Calculated properties

* gas-phase dissociative electron attachment e⁻ + HfBr(NMe2) → HfBr⁻ + NMe2: ωB97M-V//ωB97X-D3(BJ) (remark: not checked against measurements; the spin-orbit correction may lower a closed shell slightly too much) thermodynamic threshold (T = 0 K) 3.51 eV
* gas-phase dissociative ionization e⁻ + Ni(MeCp) → Ni⁺ + MeCp + 2 e⁻: CCSD(T)//ωB97X-D3(BJ) (remark: not checked against measurements; a large triples correction) thermodynamic threshold (T = 0 K) 10.76 eV
* gas-phase dissociative electron attachment e⁻ + SeH(OiPr) → SeH + OiPr⁻: B2GP-PLYP-D3(BJ)//ωB97X-D3(BJ) (remark: not checked against measurements) thermodynamic threshold (T = 0 K) 0.43 eV
* the gas-phase dissociative ionization e⁻ + Ir(EtCp)(CO) → Ir(CO) + EtCp⁺ + 2 e⁻: r2SCAN-D4//ωB97X-D3(BJ) (remark: not checked against measurements; a ground state's spin is unsure) thermodynamic threshold (T = 0 K) 11.00 eV